Computed values

CaP6 (space group Pm-3m, cubic); MACE-MPA-0 (machine-learned potential); V/N: 24.8 A^3/atom
Heusler Co2MnSi; LAK; electronic density of states near the Fermi level (within about 0.2 eV): 0.263 states/eV per atom; mean magnitude of the group velocity on the Fermi surface: 6.145 10⁵ m/s; spin polarization ratio near the Fermi energy: 91.59 %; highest spin magnetic moment among all atomic sites: 3.203 μ_B; vs lab value: ordered moment = 3.57 μB (Heusler, for Mn)
MgNiO2 (space group R-3m); MACE-MPA-0 (machine-learned potential) (remark: without LO-TO splitting); highest optical phonon frequency at Γ: 528 1/cm
Mo2Se3Te (space group P3m1), +1% uniaxial strain along [11-20], other dimensions held; PBE+D3(BJ) (remark: doubtful); electron effective mass: 0.53 m₀
EuAu2Sn (space group Fm-3m), -2.4% biaxial strain in the (110) plane; MACE-MPA-0 (machine-learned potential); strain energy Es: 7.307 meV per atom; half-trace of the in-plane stress tensor (compression negative): -2.326 GPa
Mg2ZnO3 (space group P-3m1); r2SCAN meta-GGA (remark: doubtful); directional harmonic mean hole mass ⟨1/mh*⟩⁻¹: 1.949 m₀
ordered W0.5Mo0.5STe (space group P-6m2, hexagonal); PBE+D3(BJ); V/N: 20.4 A^3/atom
ScLaSb2O6 (space group R3m, rhombohedral); DFT (PBE); ΘD (elastic): 242.2 K
Al6TaTi (space group Cmmm, orthorhombic), under biaxial strain of +1.5% in the (001) plane; DFT-LDA; unit-cell edge length a: 5.435 Å; unit-cell parameter b: 8.615 Å; c: 5.338 Å; density: 5.192 g/cm³; average nearest-neighbor distance: 2.664 Å; shortest center-to-vertex distance in the Ta coordination polyhedron: 2.669 Å
Ni2CoHf2Si4 (space group Imm2, orthorhombic), under 3 GPa pressure; r2SCAN meta-GGA; V/N: 14.9 A^3/atom
ordered W0.25Mo0.75S1.5Se0.5 (space group Pm, monoclinic), -1% axial strain in the [010] direction; GFN1-xTB (tight binding) (remark: doubtful: it relaxed to a cell whose proportions differ from the given one's by over 8%); directional harmonic mean hole mass ⟨1/mh*⟩⁻¹: 0.997 m₀; strain energy Es: 0.850 meV per atom; uniaxial tensile stress (negative in compression): -1.535 GPa
AgSbS2 (space group R-3); PET-MAD-S 1.6 (machine-learned potential); ΔEf: -0.26 eV atom⁻¹; vs lab value: AgSbS2 (phase not stated): formation enthalpy = -103 kJ/mol (298 K, EMF)